DFT results

The 197Au Mössbauer spectrum of Au1 La1 Si3 [I4mm, #107] was studied in DFT (r2SCAN), where its quadrupole splitting (Au) equals -0.72 mm/s, its field gradient Vzz (Au) equals -6.74 ×10²¹ V/m² and its field gradient's asymmetry (Au) equals 0.00.
Within DFT (r2SCAN), the 197Au Mössbauer spectrum of Au1 Mn4 N2 Zn1 [Amm2, #38] is found to have a quadrupole splitting (Au) of 0.69 mm/s, a field gradient Vzz (Au) of 6.31 ×10²¹ V/m² and a field gradient's asymmetry (Au) of 0.46.
Within DFT (r2SCAN), the 193Ir Mössbauer spectrum of Ge4 Ir1 La2 Pd1 [Amm2, #38] is found to have a quadrupole splitting (Ir) of 0.70 mm/s, a field gradient Vzz (Ir) of 4.23 ×10²¹ V/m² and a field gradient's asymmetry (Ir) of 0.69.
The 197Au Mössbauer spectrum of SrAuGa2Sn [Imm2] was studied in DFT (r2SCAN), where its quadrupole splitting (Au) equals -1.35 mm/s, its field gradient Vzz (Au) equals -11.9 ×10²¹ V/m² and its field gradient's asymmetry (Au) equals 0.64.
Within DFT (r2SCAN), the 193Ir Mössbauer spectrum of Ca2ZrIr3 [P63/mmc] is found to have a quadrupole splitting (Ir) of 4.92 mm/s, a field gradient Vzz (Ir) of 31.6 ×10²¹ V/m² and a field gradient's asymmetry (Ir) of 0.24.
Within DFT (r2SCAN), the 193Ir Mössbauer spectrum of Y3IrS2 [I4/mmm] is found to have a quadrupole splitting (Ir) of 3.62 mm/s, a field gradient Vzz (Ir) of 23.5 ×10²¹ V/m² and a field gradient's asymmetry (Ir) of 0.00.
The 197Au Mössbauer spectrum of Au2 Si2 Ti5 [Cmce, #64] was studied in DFT (r2SCAN), where its quadrupole splitting (Au) equals -2.42 mm/s, its field gradient Vzz (Au) equals -20.2 ×10²¹ V/m² and its field gradient's asymmetry (Au) equals 0.90.
Within DFT (r2SCAN), the 197Au Mössbauer spectrum of Au2 Ba4 Rh1 [C2/m, #12] is found to have a quadrupole splitting (Au) of -0.41 mm/s, a field gradient Vzz (Au) of -3.74 ×10²¹ V/m² and a field gradient's asymmetry (Au) of 0.46.
Within DFT (r2SCAN), the 197Au Mössbauer spectrum of Au1 C2 Cr4 Ga1 [P-6m2, #187] is found to have a quadrupole splitting (Au) of -2.00 mm/s, a field gradient Vzz (Au) of -18.9 ×10²¹ V/m² and a field gradient's asymmetry (Au) of 0.00.
Within DFT (r2SCAN), the 193Ir Mössbauer spectrum of Ir1 Ni1 Te6 [R-3, #148] is found to have a quadrupole splitting (Ir) of -0.34 mm/s, a field gradient Vzz (Ir) of -2.21 ×10²¹ V/m² and a field gradient's asymmetry (Ir) of 0.00.
Within DFT (r2SCAN), the 197Au Mössbauer spectrum of Au4 Cd2 Ce1 [I4/mmm, #139] is found to have a quadrupole splitting (Au) of 1.09 mm/s, a field gradient Vzz (Au) of 10.2 ×10²¹ V/m² and a field gradient's asymmetry (Au) of 0.14.
Within r2SCAN+rVV10, the 193Ir Mössbauer spectrum of Bi4 Ir1 [I41/a, #88] is found to have a quadrupole splitting (Ir) of 0.08 mm/s, a field gradient Vzz (Ir) of 0.49 ×10²¹ V/m² and a field gradient's asymmetry (Ir) of 0.00.
The 193Ir Mössbauer spectrum of B4 Ca2 Co1 Ir2 Rh2 [Fmmm, #69] was studied in DFT (r2SCAN), where its quadrupole splitting (Ir) equals 2.67 mm/s, its field gradient Vzz (Ir) equals 17.2 ×10²¹ V/m² and its field gradient's asymmetry (Ir) equals 0.23.
The 197Au Mössbauer spectrum of As4 Au1 Pt3 Sr2 [P-4m2, #115] was studied in DFT (r2SCAN), where its quadrupole splitting (Au) equals -0.30 mm/s, its field gradient Vzz (Au) equals -2.87 ×10²¹ V/m² and its field gradient's asymmetry (Au) equals 0.00.
Within DFT (r2SCAN), the 193Ir Mössbauer spectrum of Y3Ir [Pnma] is found to have a quadrupole splitting (Ir) of 3.56 mm/s, a field gradient Vzz (Ir) of 22.4 ×10²¹ V/m² and a field gradient's asymmetry (Ir) of 0.42.
Within DFT (r2SCAN), the 197Au Mössbauer spectrum of Au1 Cu4 Pd4 [I4/mmm, #139] is found to have a quadrupole splitting (Au) of -0.55 mm/s, a field gradient Vzz (Au) of -5.15 ×10²¹ V/m² and a field gradient's asymmetry (Au) of 0.00.